Relaxed structures from a DFT study of these cases:
- a 2-atom Pt cluster on bare RuAl(110)
- a single Pt adatom on bare RuAl(110)
- a 3-atom Pt cluster on bare RuAl(110)
- a 4-atom Pt cluster on bare RuAl(110)
- a 5-atom Pt cluster on bare RuAl(110)
- a 6-atom Pt cluster on bare RuAl(110)

They can include metastable forms and reference structures, such as a clean host or a free molecule. Learned potentials proposed many of the starting structures, and made any amorphous part.

A slab (Al32Pt3Ru32, net moment 1 μB), relaxed in r2SCAN+rVV10 with the first 32 atoms held:
67
Lattice="11.9071 0 0 -5.9535 8.4196 0 0 0 24.8" pbc="T T F"
Al 1.488 0 2
Al 4.465 0 2
Al 7.442 0 2
Al 10.419 0 2
Ru 0 2.105 2
Ru 2.977 2.105 2
Ru 5.954 2.105 2
Ru 8.93 2.105 2
Al -1.488 4.21 2
Al 1.488 4.21 2
Al 4.465 4.21 2
Al 7.442 4.21 2
Ru -2.977 6.315 2
Ru 0 6.315 2
Ru 2.977 6.315 2
Ru 5.954 6.315 2
Ru 0 0 4.105
Ru 2.977 0 4.105
Ru 5.954 0 4.105
Ru 8.93 0 4.105
Al -1.488 2.105 4.105
Al 1.488 2.105 4.105
Al 4.465 2.105 4.105
Al 7.442 2.105 4.105
Ru -2.977 4.21 4.105
Ru 0 4.21 4.105
Ru 2.977 4.21 4.105
Ru 5.954 4.21 4.105
Al -4.465 6.315 4.105
Al -1.488 6.315 4.105
Al 1.488 6.315 4.105
Al 4.465 6.315 4.105
Al 1.456 4.215 6.122
Al 7.474 4.204 6.121
Al 1.488 0 6.224
Al 4.464 0.01 6.162
Al 7.442 0 6.193
Ru -0.019 2.098 6.181
Ru 5.96 2.124 6.216
Ru 8.935 2.096 6.183
Al -1.488 4.21 6.193
Al 4.465 4.21 6.22
Ru -2.958 6.322 6.182
Ru -0.005 6.324 6.183
Ru 2.97 6.296 6.215
Al 4.466 8.41 6.163
Ru 2.977 2.122 6.264
Ru 5.954 6.298 6.264
Ru 8.991 0.028 8.282
Al 1.311 1.961 8.256
Al 7.453 2.002 8.279
Al -1.482 2.17 8.274
Al 4.643 2.226 8.334
Ru 2.705 4.145 8.341
Ru 0.043 4.234 8.275
Ru 8.885 4.185 8.274
Ru 6.229 4.275 8.34
Al -1.495 6.249 8.274
Al 4.288 6.194 8.333
Al 1.477 6.415 8.279
Al -4.287 6.461 8.257
Ru -0.061 8.39 8.282
Ru 3.124 0.065 8.358
Ru 5.807 8.356 8.359
Pt 2.916 2.104 10.049
Pt 6.013 6.314 10.048
Pt 4.467 4.207 10.206

A slab (Al32Pt3Ru32), relaxed in RPBE with the first 32 atoms held:
67
Lattice="11.9071 0 0 -5.9535 8.4196 0 0 0 24.8" pbc="T T F"
Al 1.488 0 2
Al 4.465 0 2
Al 7.442 0 2
Al 10.419 0 2
Ru 0 2.105 2
Ru 2.977 2.105 2
Ru 5.954 2.105 2
Ru 8.93 2.105 2
Al -1.488 4.21 2
Al 1.488 4.21 2
Al 4.465 4.21 2
Al 7.442 4.21 2
Ru -2.977 6.315 2
Ru 0 6.315 2
Ru 2.977 6.315 2
Ru 5.954 6.315 2
Ru 0 0 4.105
Ru 2.977 0 4.105
Ru 5.954 0 4.105
Ru 8.93 0 4.105
Al -1.488 2.105 4.105
Al 1.488 2.105 4.105
Al 4.465 2.105 4.105
Al 7.442 2.105 4.105
Ru -2.977 4.21 4.105
Ru 0 4.21 4.105
Ru 2.977 4.21 4.105
Ru 5.954 4.21 4.105
Al -4.465 6.315 4.105
Al -1.488 6.315 4.105
Al 1.488 6.315 4.105
Al 4.465 6.315 4.105
Al 7.442 0 6.234
Al 10.426 0.001 6.236
Ru -0.014 2.105 6.225
Ru 8.929 2.102 6.229
Al -1.488 4.21 6.242
Al 1.483 4.211 6.213
Al 7.447 4.209 6.214
Ru -2.963 6.314 6.225
Ru 0.002 6.318 6.229
Al -1.496 8.419 6.237
Al 1.489 0 6.289
Ru 2.981 2.111 6.279
Ru 5.952 2.111 6.253
Al 4.465 4.21 6.283
Ru 2.979 6.309 6.253
Ru 5.95 6.309 6.279
Al 1.369 2.032 8.333
Al -4.346 6.387 8.333
Ru 8.941 0.045 8.37
Al -1.479 2.149 8.376
Al 4.585 2.148 8.427
Al 7.427 2.077 8.375
Ru 0.03 4.237 8.365
Ru 8.901 4.183 8.365
Al -1.498 6.27 8.376
Al 1.503 6.343 8.375
Al 4.346 6.272 8.428
Ru -0.011 8.375 8.37
Ru 3.071 0.03 8.459
Ru 2.877 4.174 8.475
Ru 6.052 4.246 8.476
Ru 5.859 8.389 8.459
Pt 2.898 2.087 10.237
Pt 6.034 6.334 10.237
Pt 4.465 4.212 10.516

A slab (Al32Pt3Ru32, net moment 2 μB), relaxed in r2SCAN+rVV10 with the first 32 atoms held:
67
Lattice="11.9071 0 0 -5.9535 8.4196 0 0 0 24.8" pbc="T T F"
Al 1.488 0 2
Al 4.465 0 2
Al 7.442 0 2
Al 10.419 0 2
Ru 0 2.105 2
Ru 2.977 2.105 2
Ru 5.954 2.105 2
Ru 8.93 2.105 2
Al -1.488 4.21 2
Al 1.488 4.21 2
Al 4.465 4.21 2
Al 7.442 4.21 2
Ru -2.977 6.315 2
Ru 0 6.315 2
Ru 2.977 6.315 2
Ru 5.954 6.315 2
Ru 0 0 4.105
Ru 2.977 0 4.105
Ru 5.954 0 4.105
Ru 8.93 0 4.105
Al -1.488 2.105 4.105
Al 1.488 2.105 4.105
Al 4.465 2.105 4.105
Al 7.442 2.105 4.105
Ru -2.977 4.21 4.105
Ru 0 4.21 4.105
Ru 2.977 4.21 4.105
Ru 5.954 4.21 4.105
Al -4.465 6.315 4.105
Al -1.488 6.315 4.105
Al 1.488 6.315 4.105
Al 4.465 6.315 4.105
Al 10.419 0.009 6.196
Ru 0.003 2.105 6.24
Ru 2.988 2.105 6.183
Ru 5.942 2.105 6.183
Ru 8.927 2.105 6.24
Al -1.488 4.201 6.197
Al 1.52 4.216 6.154
Al 4.465 4.213 6.196
Al 7.411 4.216 6.154
Ru -2.962 6.296 6.207
Ru -0.015 6.296 6.207
Ru 2.992 6.334 6.208
Ru 5.939 6.334 6.208
Al -4.433 8.413 6.153
Al -1.488 8.417 6.196
Al 1.457 8.413 6.154
Ru 2.965 0.005 8.286
Ru 5.965 0.005 8.287
Al 1.517 2.106 8.266
Al 4.465 2.104 8.298
Al 7.414 2.105 8.266
Al 10.419 2.103 8.327
Ru 2.966 4.205 8.287
Ru 5.964 4.204 8.287
Ru 0.052 4.261 8.316
Ru 8.878 4.261 8.316
Al -4.465 6.313 8.268
Al 1.488 6.314 8.269
Ru -5.899 8.368 8.315
Ru 2.923 8.368 8.315
Al -1.488 6.344 8.363
Al 4.465 6.286 8.365
Pt 10.419 0.453 10.193
Pt -1.488 3.749 10.193
Pt 10.419 2.1 12.005

A slab (Al32Pt3Ru32), relaxed in RPBE with the first 32 atoms held:
67
Lattice="11.9071 0 0 -5.9535 8.4196 0 0 0 24.8" pbc="T T F"
Al 1.488 0 2
Al 4.465 0 2
Al 7.442 0 2
Al 10.419 0 2
Ru 0 2.105 2
Ru 2.977 2.105 2
Ru 5.954 2.105 2
Ru 8.93 2.105 2
Al -1.488 4.21 2
Al 1.488 4.21 2
Al 4.465 4.21 2
Al 7.442 4.21 2
Ru -2.977 6.315 2
Ru 0 6.315 2
Ru 2.977 6.315 2
Ru 5.954 6.315 2
Ru 0 0 4.105
Ru 2.977 0 4.105
Ru 5.954 0 4.105
Ru 8.93 0 4.105
Al -1.488 2.105 4.105
Al 1.488 2.105 4.105
Al 4.465 2.105 4.105
Al 7.442 2.105 4.105
Ru -2.977 4.21 4.105
Ru 0 4.21 4.105
Ru 2.977 4.21 4.105
Ru 5.954 4.21 4.105
Al -4.465 6.315 4.105
Al -1.488 6.315 4.105
Al 1.488 6.315 4.105
Al 4.465 6.315 4.105
Ru 2.989 2.105 6.231
Ru 5.942 2.105 6.231
Al 1.515 4.216 6.207
Al 4.465 4.215 6.244
Al 7.415 4.216 6.208
Al -4.438 8.414 6.207
Al -1.488 8.415 6.244
Al 1.461 8.414 6.207
Al 10.419 0.01 6.252
Ru 0.001 2.105 6.292
Ru 8.929 2.105 6.292
Al -1.488 4.2 6.253
Ru -2.963 6.296 6.256
Ru -0.014 6.296 6.256
Ru 2.99 6.334 6.256
Ru 5.94 6.334 6.256
Ru 2.97 0.003 8.374
Ru 5.96 0.003 8.374
Al 1.517 2.106 8.379
Al 4.465 2.104 8.414
Al 7.414 2.105 8.379
Ru 2.971 4.207 8.374
Ru 5.96 4.206 8.375
Ru 0.049 4.255 8.418
Ru 8.881 4.255 8.418
Al -4.465 6.313 8.383
Al 1.488 6.314 8.383
Ru -5.902 8.374 8.417
Ru 2.926 8.373 8.417
Al 10.419 2.103 8.467
Al -1.488 6.337 8.486
Al 4.465 6.293 8.488
Pt 10.419 0.44 10.362
Pt -1.488 3.762 10.363
Pt 10.419 2.1 12.229

A slab (Al32Pt4Ru32), relaxed in PBEsol with the first 32 atoms held:
68
Lattice="11.9071 0 0 -5.9535 8.4196 0 0 0 24.8" pbc="T T F"
Al 1.488 0 2
Al 4.465 0 2
Al 7.442 0 2
Al 10.419 0 2
Ru 0 2.105 2
Ru 2.977 2.105 2
Ru 5.954 2.105 2
Ru 8.93 2.105 2
Al -1.488 4.21 2
Al 1.488 4.21 2
Al 4.465 4.21 2
Al 7.442 4.21 2
Ru -2.977 6.315 2
Ru 0 6.315 2
Ru 2.977 6.315 2
Ru 5.954 6.315 2
Ru 0 0 4.105
Ru 2.977 0 4.105
Ru 5.954 0 4.105
Ru 8.93 0 4.105
Al -1.488 2.105 4.105
Al 1.488 2.105 4.105
Al 4.465 2.105 4.105
Al 7.442 2.105 4.105
Ru -2.977 4.21 4.105
Ru 0 4.21 4.105
Ru 2.977 4.21 4.105
Ru 5.954 4.21 4.105
Al -4.465 6.315 4.105
Al -1.488 6.315 4.105
Al 1.488 6.315 4.105
Al 4.465 6.315 4.105
Al 1.487 0.013 6.147
Al -1.512 4.21 6.1
Al 4.491 4.204 6.144
Al 4.465 0.008 6.236
Al 10.409 0.005 6.212
Ru -0.019 2.129 6.226
Ru 5.976 2.097 6.185
Ru 8.928 2.108 6.197
Al 1.496 4.203 6.233
Al 7.44 4.213 6.17
Ru -2.99 6.325 6.183
Ru -0.019 6.296 6.229
Ru 2.999 6.3 6.205
Ru 5.966 6.325 6.176
Al 1.494 8.412 6.162
Ru 2.974 2.114 6.256
Ru -2.921 4.178 8.234
Al 1.535 6.15 8.206
Ru 2.793 0.095 8.34
Al 10.383 1.941 8.31
Al 4.627 1.992 8.278
Al 7.475 2.138 8.303
Al 1.324 2.289 8.325
Ru 5.973 4.196 8.253
Al 7.464 6.244 8.283
Al 4.584 6.372 8.285
Al -1.666 6.519 8.284
Ru -5.855 8.407 8.261
Ru 0.163 8.376 8.336
Ru 2.886 8.373 8.331
Ru 3.261 4.176 8.356
Ru -0.386 4.266 8.356
Pt -0.043 6.308 10.049
Pt 3.011 2.073 10.067
Pt 3.016 6.33 10.103
Pt 1.43 4.146 10.196

A slab (Al32Pt4Ru32), relaxed in PBEsol with the first 32 atoms held:
68
Lattice="11.9071 0 0 -5.9535 8.4196 0 0 0 24.8" pbc="T T F"
Al 1.488 0 2
Al 4.465 0 2
Al 7.442 0 2
Al 10.419 0 2
Ru 0 2.105 2
Ru 2.977 2.105 2
Ru 5.954 2.105 2
Ru 8.93 2.105 2
Al -1.488 4.21 2
Al 1.488 4.21 2
Al 4.465 4.21 2
Al 7.442 4.21 2
Ru -2.977 6.315 2
Ru 0 6.315 2
Ru 2.977 6.315 2
Ru 5.954 6.315 2
Ru 0 0 4.105
Ru 2.977 0 4.105
Ru 5.954 0 4.105
Ru 8.93 0 4.105
Al -1.488 2.105 4.105
Al 1.488 2.105 4.105
Al 4.465 2.105 4.105
Al 7.442 2.105 4.105
Ru -2.977 4.21 4.105
Ru 0 4.21 4.105
Ru 2.977 4.21 4.105
Ru 5.954 4.21 4.105
Al -4.465 6.315 4.105
Al -1.488 6.315 4.105
Al 1.488 6.315 4.105
Al 4.465 6.315 4.105
Al 4.464 0.013 6.148
Al 1.465 4.209 6.102
Al 7.468 4.204 6.144
Al 1.479 0.004 6.213
Al 7.442 0.008 6.237
Ru -0.002 2.107 6.197
Ru 2.958 2.128 6.224
Ru 8.953 2.096 6.186
Al -1.491 4.212 6.172
Al 4.474 4.202 6.238
Ru -2.963 6.326 6.177
Ru -0.014 6.324 6.183
Ru 2.958 6.296 6.228
Ru 5.975 6.3 6.206
Al 4.47 8.412 6.159
Ru 5.95 2.114 6.257
Ru 0.057 4.18 8.233
Al 4.511 6.148 8.208
Ru 5.77 0.094 8.342
Al 1.452 1.942 8.308
Al 7.604 1.993 8.279
Al -1.456 2.145 8.302
Al 4.298 2.286 8.323
Ru -2.959 4.197 8.252
Al -1.466 6.242 8.284
Al -4.347 6.37 8.282
Al 1.315 6.519 8.279
Ru -2.879 8.405 8.261
Ru 3.145 8.377 8.335
Ru 5.856 8.374 8.332
Ru 6.234 4.173 8.355
Ru 2.597 4.262 8.355
Pt 2.929 6.309 10.049
Pt 5.984 2.078 10.067
Pt 5.997 6.335 10.102
Pt 4.411 4.157 10.2

A slab (Al32Pt4Ru32), relaxed in PBEsol with the first 32 atoms held:
68
Lattice="11.9071 0 0 -5.9535 8.4196 0 0 0 24.8" pbc="T T F"
Al 1.488 0 2
Al 4.465 0 2
Al 7.442 0 2
Al 10.419 0 2
Ru 0 2.105 2
Ru 2.977 2.105 2
Ru 5.954 2.105 2
Ru 8.93 2.105 2
Al -1.488 4.21 2
Al 1.488 4.21 2
Al 4.465 4.21 2
Al 7.442 4.21 2
Ru -2.977 6.315 2
Ru 0 6.315 2
Ru 2.977 6.315 2
Ru 5.954 6.315 2
Ru 0 0 4.105
Ru 2.977 0 4.105
Ru 5.954 0 4.105
Ru 8.93 0 4.105
Al -1.488 2.105 4.105
Al 1.488 2.105 4.105
Al 4.465 2.105 4.105
Al 7.442 2.105 4.105
Ru -2.977 4.21 4.105
Ru 0 4.21 4.105
Ru 2.977 4.21 4.105
Ru 5.954 4.21 4.105
Al -4.465 6.315 4.105
Al -1.488 6.315 4.105
Al 1.488 6.315 4.105
Al 4.465 6.315 4.105
Al 1.415 0.025 6.137
Al 4.568 0.026 6.126
Al 4.483 4.214 6.144
Al 4.41 8.416 6.148
Al 7.459 0.001 6.176
Ru -0.024 2.107 6.235
Ru 5.976 2.115 6.208
Ru 8.919 2.124 6.181
Al -1.498 4.224 6.172
Al 1.479 4.192 6.194
Al 7.45 4.233 6.179
Ru 0.011 6.304 6.222
Ru 2.96 6.293 6.191
Ru 5.959 6.332 6.22
Ru 2.987 2.076 6.253
Ru -2.972 6.381 6.263
Ru -2.919 8.218 8.11
Ru 5.943 4.254 8.242
Ru 8.9 0.023 8.277
Al 1.48 1.992 8.309
Al 7.451 2.146 8.322
Al 10.37 2.123 8.307
Al 4.497 2.19 8.323
Ru -2.969 4.244 8.254
Ru 0.022 4.201 8.346
Ru 3.013 4.272 8.266
Al 4.411 6.326 8.305
Ru 0.02 8.417 8.343
Ru 5.825 8.37 8.282
Al -1.382 6.243 8.404
Al 1.489 6.338 8.367
Al 7.384 6.292 8.49
Pt 1.568 0.212 10.108
Pt 4.263 0.643 10.158
Pt 1.661 3.517 10.174
Pt 2.6 1.832 11.774

A slab (Al32Pt4Ru32), relaxed in PBEsol with the first 32 atoms held:
68
Lattice="11.9071 0 0 -5.9535 8.4196 0 0 0 24.8" pbc="T T F"
Al 1.488 0 2
Al 4.465 0 2
Al 7.442 0 2
Al 10.419 0 2
Ru 0 2.105 2
Ru 2.977 2.105 2
Ru 5.954 2.105 2
Ru 8.93 2.105 2
Al -1.488 4.21 2
Al 1.488 4.21 2
Al 4.465 4.21 2
Al 7.442 4.21 2
Ru -2.977 6.315 2
Ru 0 6.315 2
Ru 2.977 6.315 2
Ru 5.954 6.315 2
Ru 0 0 4.105
Ru 2.977 0 4.105
Ru 5.954 0 4.105
Ru 8.93 0 4.105
Al -1.488 2.105 4.105
Al 1.488 2.105 4.105
Al 4.465 2.105 4.105
Al 7.442 2.105 4.105
Ru -2.977 4.21 4.105
Ru 0 4.21 4.105
Ru 2.977 4.21 4.105
Ru 5.954 4.21 4.105
Al -4.465 6.315 4.105
Al -1.488 6.315 4.105
Al 1.488 6.315 4.105
Al 4.465 6.315 4.105
Al 4.395 0.023 6.137
Al 7.542 0.025 6.127
Al 7.46 4.214 6.144
Al -4.519 8.416 6.149
Al 10.434 0.001 6.178
Ru -0.011 2.123 6.182
Ru 2.954 2.107 6.234
Ru 8.952 2.115 6.208
Al -1.479 4.232 6.179
Al 1.478 4.223 6.173
Al 4.456 4.192 6.194
Ru -2.971 6.331 6.219
Ru 2.988 6.303 6.222
Ru 5.936 6.293 6.193
Ru 5.963 2.078 6.253
Ru 0.005 6.38 6.262
Ru 0.057 8.226 8.114
Ru -2.982 4.255 8.241
Ru 11.879 0.021 8.277
Al 4.458 1.996 8.31
Al -1.481 2.14 8.32
Al 1.441 2.121 8.306
Al 7.474 2.196 8.322
Ru 0.006 4.239 8.255
Ru 2.998 4.202 8.346
Ru 5.988 4.275 8.265
Al 7.391 6.326 8.305
Ru -3.1 8.369 8.28
Ru 2.99 8.418 8.345
Al 1.588 6.242 8.397
Al 4.461 6.341 8.367
Al -1.541 6.294 8.484
Pt 4.544 0.217 10.113
Pt 7.235 0.655 10.16
Pt 4.636 3.524 10.174
Pt 5.571 1.84 11.778

A slab (Al32Pt4Ru32, net moment 1.4 μB), relaxed in r2SCAN+rVV10 with the first 32 atoms held:
68
Lattice="11.9071 0 0 -5.9535 8.4196 0 0 0 24.8" pbc="T T F"
Al 1.488 0 2
Al 4.465 0 2
Al 7.442 0 2
Al 10.419 0 2
Ru 0 2.105 2
Ru 2.977 2.105 2
Ru 5.954 2.105 2
Ru 8.93 2.105 2
Al -1.488 4.21 2
Al 1.488 4.21 2
Al 4.465 4.21 2
Al 7.442 4.21 2
Ru -2.977 6.315 2
Ru 0 6.315 2
Ru 2.977 6.315 2
Ru 5.954 6.315 2
Ru 0 0 4.105
Ru 2.977 0 4.105
Ru 5.954 0 4.105
Ru 8.93 0 4.105
Al -1.488 2.105 4.105
Al 1.488 2.105 4.105
Al 4.465 2.105 4.105
Al 7.442 2.105 4.105
Ru -2.977 4.21 4.105
Ru 0 4.21 4.105
Ru 2.977 4.21 4.105
Ru 5.954 4.21 4.105
Al -4.465 6.315 4.105
Al -1.488 6.315 4.105
Al 1.488 6.315 4.105
Al 4.465 6.315 4.105
Al -1.507 4.205 6.119
Al 1.483 0.004 6.16
Al 4.469 0.011 6.227
Al 7.442 0.001 6.185
Al 10.413 0.002 6.212
Ru -0.01 2.117 6.221
Ru 5.972 2.105 6.183
Ru 8.932 2.109 6.193
Al 1.493 4.205 6.231
Al 4.487 4.206 6.166
Al 7.443 4.212 6.185
Ru -2.985 6.321 6.184
Ru -0.02 6.303 6.22
Ru 2.991 6.307 6.21
Ru 5.964 6.322 6.178
Ru 2.968 2.106 6.251
Al 4.599 2.07 8.25
Al 1.5 6.232 8.203
Al 10.398 1.978 8.273
Al 7.471 2.116 8.264
Al 1.348 2.241 8.319
Ru -2.917 4.179 8.268
Ru 5.994 4.208 8.282
Al 4.565 6.332 8.269
Al 7.47 6.269 8.252
Al -1.635 6.467 8.258
Ru -5.878 8.395 8.298
Ru 2.842 0.077 8.354
Ru -0.281 4.25 8.358
Ru 3.13 4.193 8.362
Ru 0.088 8.407 8.364
Ru 2.927 8.391 8.357
Pt 3.03 2.06 10.085
Pt -0.064 6.297 10.078
Pt 2.995 6.326 10.096
Pt 1.424 4.113 10.312

A slab (Al32Pt4Ru32), relaxed in RPBE with the first 32 atoms held:
68
Lattice="11.9071 0 0 -5.9535 8.4196 0 0 0 24.8" pbc="T T F"
Al 1.488 0 2
Al 4.465 0 2
Al 7.442 0 2
Al 10.419 0 2
Ru 0 2.105 2
Ru 2.977 2.105 2
Ru 5.954 2.105 2
Ru 8.93 2.105 2
Al -1.488 4.21 2
Al 1.488 4.21 2
Al 4.465 4.21 2
Al 7.442 4.21 2
Ru -2.977 6.315 2
Ru 0 6.315 2
Ru 2.977 6.315 2
Ru 5.954 6.315 2
Ru 0 0 4.105
Ru 2.977 0 4.105
Ru 5.954 0 4.105
Ru 8.93 0 4.105
Al -1.488 2.105 4.105
Al 1.488 2.105 4.105
Al 4.465 2.105 4.105
Al 7.442 2.105 4.105
Ru -2.977 4.21 4.105
Ru 0 4.21 4.105
Ru 2.977 4.21 4.105
Ru 5.954 4.21 4.105
Al -4.465 6.315 4.105
Al -1.488 6.315 4.105
Al 1.488 6.315 4.105
Al 4.465 6.315 4.105
Al 1.491 0.002 6.225
Al 7.445 0.006 6.238
Ru 5.966 2.104 6.231
Ru 8.933 2.113 6.236
Al -1.495 4.209 6.187
Al 4.471 4.207 6.225
Al 7.44 4.213 6.232
Ru -2.984 6.318 6.226
Ru 5.958 6.322 6.224
Al 4.465 0.005 6.289
Al 10.408 0.006 6.261
Ru -0.005 2.113 6.265
Ru 2.97 2.105 6.288
Al 1.495 4.204 6.298
Ru -0.006 6.308 6.267
Ru 2.982 6.31 6.263
Al 4.575 2.054 8.347
Al 1.503 6.231 8.348
Al -1.614 6.438 8.345
Al 10.4 2.009 8.376
Al 7.47 2.132 8.371
Al 1.382 2.219 8.428
Ru -2.925 4.187 8.355
Ru 5.971 4.206 8.368
Al 4.551 6.337 8.37
Al 7.464 6.269 8.358
Ru -5.897 8.404 8.378
Ru 2.928 8.409 8.446
Ru 2.857 0.052 8.462
Ru -0.215 4.234 8.462
Ru 3.119 4.191 8.482
Ru 0.098 8.41 8.452
Pt 3.055 2.036 10.267
Pt -0.111 6.301 10.256
Pt 3.04 6.347 10.276
Pt 1.428 4.116 10.514

A slab (Al32Pt4Ru32, net moment 2 μB), relaxed in r2SCAN+rVV10 with the first 32 atoms held:
68
Lattice="11.9071 0 0 -5.9535 8.4196 0 0 0 24.8" pbc="T T F"
Al 1.488 0 2
Al 4.465 0 2
Al 7.442 0 2
Al 10.419 0 2
Ru 0 2.105 2
Ru 2.977 2.105 2
Ru 5.954 2.105 2
Ru 8.93 2.105 2
Al -1.488 4.21 2
Al 1.488 4.21 2
Al 4.465 4.21 2
Al 7.442 4.21 2
Ru -2.977 6.315 2
Ru 0 6.315 2
Ru 2.977 6.315 2
Ru 5.954 6.315 2
Ru 0 0 4.105
Ru 2.977 0 4.105
Ru 5.954 0 4.105
Ru 8.93 0 4.105
Al -1.488 2.105 4.105
Al 1.488 2.105 4.105
Al 4.465 2.105 4.105
Al 7.442 2.105 4.105
Ru -2.977 4.21 4.105
Ru 0 4.21 4.105
Ru 2.977 4.21 4.105
Ru 5.954 4.21 4.105
Al -4.465 6.315 4.105
Al -1.488 6.315 4.105
Al 1.488 6.315 4.105
Al 4.465 6.315 4.105
Al 1.413 0.026 6.134
Al 4.567 0.028 6.127
Al 4.486 4.217 6.148
Al 7.46 0.005 6.18
Ru -0.019 2.11 6.24
Ru 5.973 2.114 6.208
Ru 8.92 2.124 6.181
Al -1.5 4.221 6.176
Al 1.482 4.195 6.201
Al 7.447 4.23 6.191
Ru 0.01 6.303 6.219
Ru 2.959 6.296 6.19
Ru 5.963 6.331 6.218
Al 4.411 8.418 6.151
Ru 2.984 2.08 6.259
Ru -2.972 6.383 6.276
Ru -2.925 8.211 8.133
Ru 8.898 0.024 8.302
Al 1.481 1.993 8.31
Al 7.451 2.147 8.298
Al 10.368 2.12 8.281
Al 4.5 2.183 8.299
Ru -2.966 4.239 8.281
Ru 5.934 4.248 8.277
Ru 3.016 4.272 8.295
Al 1.489 6.34 8.332
Al 4.412 6.329 8.274
Ru 5.832 8.37 8.297
Ru 0.026 4.198 8.371
Al -1.375 6.235 8.372
Ru 0.02 8.415 8.363
Al 7.376 6.282 8.469
Pt 1.564 0.214 10.132
Pt 4.26 0.689 10.163
Pt 1.669 3.495 10.198
Pt 2.583 1.816 11.834

A slab (Al32Pt4Ru32), relaxed in RPBE with the first 32 atoms held:
68
Lattice="11.9071 0 0 -5.9535 8.4196 0 0 0 24.8" pbc="T T F"
Al 1.488 0 2
Al 4.465 0 2
Al 7.442 0 2
Al 10.419 0 2
Ru 0 2.105 2
Ru 2.977 2.105 2
Ru 5.954 2.105 2
Ru 8.93 2.105 2
Al -1.488 4.21 2
Al 1.488 4.21 2
Al 4.465 4.21 2
Al 7.442 4.21 2
Ru -2.977 6.315 2
Ru 0 6.315 2
Ru 2.977 6.315 2
Ru 5.954 6.315 2
Ru 0 0 4.105
Ru 2.977 0 4.105
Ru 5.954 0 4.105
Ru 8.93 0 4.105
Al -1.488 2.105 4.105
Al 1.488 2.105 4.105
Al 4.465 2.105 4.105
Al 7.442 2.105 4.105
Ru -2.977 4.21 4.105
Ru 0 4.21 4.105
Ru 2.977 4.21 4.105
Ru 5.954 4.21 4.105
Al -4.465 6.315 4.105
Al -1.488 6.315 4.105
Al 1.488 6.315 4.105
Al 4.465 6.315 4.105
Al 1.452 0.009 6.206
Al 4.527 0.005 6.202
Al 7.45 0.001 6.232
Ru 8.921 2.117 6.234
Al -1.502 4.22 6.224
Al 4.483 4.214 6.197
Al 7.451 4.226 6.238
Ru 2.959 6.297 6.246
Al 4.425 8.416 6.208
Ru -0.009 2.106 6.29
Ru 2.981 2.091 6.297
Ru 5.968 2.108 6.256
Al 1.481 4.196 6.258
Ru 0.013 6.302 6.269
Ru 5.96 6.329 6.263
Ru -2.977 6.355 6.278
Ru -2.934 8.305 8.312
Ru 8.893 0.018 8.384
Al 7.44 2.142 8.416
Al 10.381 2.101 8.393
Al 4.492 2.183 8.408
Ru -2.963 4.22 8.378
Ru 3.018 4.283 8.386
Ru 5.945 4.263 8.356
Al -1.435 6.277 8.434
Al 4.429 6.347 8.391
Ru 5.879 8.38 8.4
Ru 5.964 0.007 8.473
Al 1.488 2.048 8.459
Ru -0.006 4.216 8.463
Al 1.474 6.334 8.471
Al 7.43 6.309 8.54
Pt 1.54 0.269 10.344
Pt 4.291 0.754 10.372
Pt 1.653 3.619 10.37
Pt 2.533 1.922 12.07

A slab (Al32Pt5Ru32), relaxed in PBEsol with the first 32 atoms held:
69
Lattice="11.9071 0 0 -5.9535 8.4196 0 0 0 24.8" pbc="T T F"
Al 1.488 0 2
Al 4.465 0 2
Al 7.442 0 2
Al 10.419 0 2
Ru 0 2.105 2
Ru 2.977 2.105 2
Ru 5.954 2.105 2
Ru 8.93 2.105 2
Al -1.488 4.21 2
Al 1.488 4.21 2
Al 4.465 4.21 2
Al 7.442 4.21 2
Ru -2.977 6.315 2
Ru 0 6.315 2
Ru 2.977 6.315 2
Ru 5.954 6.315 2
Ru 0 0 4.105
Ru 2.977 0 4.105
Ru 5.954 0 4.105
Ru 8.93 0 4.105
Al -1.488 2.105 4.105
Al 1.488 2.105 4.105
Al 4.465 2.105 4.105
Al 7.442 2.105 4.105
Ru -2.977 4.21 4.105
Ru 0 4.21 4.105
Ru 2.977 4.21 4.105
Ru 5.954 4.21 4.105
Al -4.465 6.315 4.105
Al -1.488 6.315 4.105
Al 1.488 6.315 4.105
Al 4.465 6.315 4.105
Al 1.47 4.21 6.131
Al 7.46 4.21 6.132
Al 1.488 0 6.239
Al 4.465 0.006 6.159
Al 7.442 0 6.24
Ru -0.011 2.101 6.185
Ru 2.959 2.114 6.222
Ru 5.971 2.114 6.222
Ru 8.942 2.101 6.185
Al -1.488 4.21 6.166
Al 4.465 4.21 6.229
Ru -2.965 6.319 6.185
Ru -0.012 6.318 6.185
Ru 2.959 6.305 6.222
Ru 5.971 6.306 6.222
Al 4.465 8.414 6.159
Al 4.465 2.302 8.219
Ru -2.977 4.21 8.242
Ru 0 4.21 8.242
Al 4.466 6.117 8.22
Ru 3.12 0.056 8.343
Ru 5.809 0.057 8.343
Al 1.349 1.981 8.281
Al 7.582 1.98 8.282
Al -1.488 2.14 8.278
Al -1.489 6.279 8.278
Al -4.326 6.438 8.281
Al 1.349 6.44 8.282
Ru 3.121 8.363 8.343
Ru 5.811 8.363 8.343
Ru 2.655 4.21 8.359
Ru 6.275 4.209 8.36
Pt 2.927 2.08 10.098
Pt 6.003 2.079 10.097
Pt 2.928 6.341 10.097
Pt 6.003 6.339 10.098
Pt 4.465 4.21 10.273
